{"formula": "neodymium orthochromite", "sg": "Pnma", "xc": "r2SCAN+U", "mass density [g/cm^3]": 7.02, "energy relative to the most stable decomposition products [meV atom⁻¹]": -116, "expt.": "density = 7.088 g/cm³ (perovskite, from unit-cell volume)"}
{"formula": "Be4SbO7", "sg": "F-43m", "xc": "r2SCAN", "mass density [g/cm^3]": 4.00, "energy relative to the most stable decomposition products [meV atom⁻¹]": 51, "cohesive energy [eV atom⁻¹]": 5.48, "density of states at the Fermi level [per eV per atom]": 0.30}
{"formula": "delafossite CuInO2", "sg": "R-3m", "xc": "r2SCAN+rVV10", "shear modulus of elasticity [GPa]": 39, "Young's modulus (Y) [GPa]": 107}
{"formula": "Pd3Se8 (palladium selenide)", "sg": "R-3", "xc": "r2SCAN", "mean atomic volume [Å3/atom]": 21.5}
{"formula": "TiAsTe", "sg": "Immm", "xc": "PBEsol+DMFT at 600 K with a fixed double counting, paramagnetic", "theoretical paramagnetic-phase band gap from dynamical mean-field theory [eV]": 0.0, "DMFT mass enhancement 1/Z": 1.11, "DMFT Sommerfeld coefficient Cel/T per formula unit [mJ/(mol K²)]": 0.9, "largest unscreened (instantaneous) local moment along one axis within DMFT [μB]": 1.62, "maximum persistent local moment μ_loc (one Cartesian component, paramagnetic DMFT) [μB]": 0.05}
{"formula": "perovskite gadolinium orthogallate", "xc": "r2SCAN", "maximum magnetic moment on an individual atom [μB]": 6.86, "saturation magnetization [T]": 0.00, "FM stabilisation energy against the most favourable competing order [meV per magnetic atom]": -2}
{"formula": "MnZnGa", "sg": "P63/mmc", "case": "double counting: fixed, bands: pbesol, kelvin: 600", "xc": "PBEsol+DMFT at 600 K with a fixed double counting, paramagnetic", "theoretical paramagnetic-phase band gap from dynamical mean-field theory [eV]": 0.0, "maximum persistent local moment μ_loc (one Cartesian component, paramagnetic DMFT) [μB]": 3.11, "largest unscreened (instantaneous) local moment along one axis within DMFT [μB]": 3.35}
{"formula": "Al2GeS", "sg": "I-42d", "xc": "AFQMC on the volume (with the RPA's size correction)", "AFQMC bulk modulus [GPa]": 71.6, "V0 (AFQMC) [Å3/atom]": 21.83, "auxiliary-field quantum Monte Carlo correction to the volume [%]": -0.3}
{"formula": "NaMnVO4", "sg": "Pnma", "xc": "r2SCAN+U", "size of the bipolar splitting [eV]": 0.00}
{"formula": "SrZn2P2", "sg": "P-3m1", "xc": "AFQMC on the volume (with the RPA's size correction)", "AFQMC bulk modulus [GPa]": 73.6, "V0 (AFQMC) [Å3/atom]": 20.41, "auxiliary-field quantum Monte Carlo correction to the volume [%]": -0.3}
{"formula": "LiCaMgSiN3", "sg": "C2/m", "xc": "r2SCAN", "ΔHf [eV atom⁻¹]": -1.20}
{"formula": "FeVSbO6", "sg": "P4_2nm", "xc": "spin-polarised G0W0 from r2SCAN (with r2SCAN+U's spin-orbit coupling added)", "exchange splitting of the conduction band edge from G0W0 on top of r2SCAN including spin-orbit coupling [eV]": 0.00, "spin–orbit-corrected G₀W₀(r²SCAN) bandgap [eV]": 1.64, "spin-orbit-corrected offset of the lowest empty d level above EC in single-shot GW starting from r2SCAN [eV]": 0.00}
{"formula": "LiCaNi2As2 (lithium calcium nickel arsenide)", "sg": "P-3m1", "xc": "r2SCAN", "net spin moment [μB per atom]": 0.00}
{"formula": "MgFeCrO4 (magnesium iron chromium oxide)", "sg": "Imma", "xc": "r2SCAN+U+rVV10", "net spin moment [μB per atom]": 0.29}
{"formula": "PdThSe2 (palladium thorium selenide)", "sg": "P3m1", "xc": "HSE06", "theoretical E_gap [eV]": 1.56}
{"formula": "KBPO4F", "sg": "Cc", "xc": "diffusion Monte Carlo on cohesion (with LDA's fixed nodes)", "diffusion Monte Carlo cohesive energy [eV atom⁻¹]": 5.47}
{"formula": "Ag2InBSe4", "sg": "P1", "case": "no spin", "xc": "r2SCAN+rVV10", "mass density [g/cm^3]": 5.97, "cohesive energy [eV atom⁻¹]": 3.57}
{"formula": "pyrochlore lutetium stannate", "case": "gap: G0W0, wavelength: 589, thickness: 500", "xc": "an independent-particle absorption spectrum (r2SCAN, shifted to G0W0's gap)", "theoretical offset of the absorption edge above Eg [eV]": 0.47, "index of refraction at 589 nm": 1.95, "birefringence value (Δn) at λ = 589 nm": 0.000}
{"formula": "MgAl2SiN4", "sg": "Pmn2_1", "xc": "HSE06", "K_HSE06 [GPa]": 201, "shear modulus (HSE06) [GPa]": 122.3, "HSE06 Young's modulus [GPa]": 305}
{"formula": "SrAg3As2 (strontium silver arsenide)", "sg": "C2/m", "xc": "HSE06 with spin-orbit coupling", "HSE06 energy gap without minus with spin-orbit interaction [eV]": 0.00}
{"formula": "intermetallic Ba2PaBi3", "sg": "Fddd", "xc": "r2SCAN", "remark": "the magnetic order is undecided", "net spin moment [μB per atom]": 0.00}
{"formula": "CaAl2Sb2O7", "sg": "R32", "xc": "AFQMC on cohesion (with the RPA's size correction)", "atomisation energy per atom calculated with AFQMC [eV atom⁻¹]": 5.33, "relative correlation contribution to the cohesive energy [%]": 37.2}
{"formula": "Tl3OCl", "sg": "P6_3/mmc", "xc": "r2SCAN+rVV10", "net spin moment [μB per atom]": 0.00}
{"formula": "intermetallic Sc3Co2", "sg": "C2/m", "xc": "PBEsol", "mass density [g/cm^3]": 4.89, "energy relative to the most stable decomposition products [meV atom⁻¹]": 40, "density of states at the Fermi level [per eV per atom]": 0.90}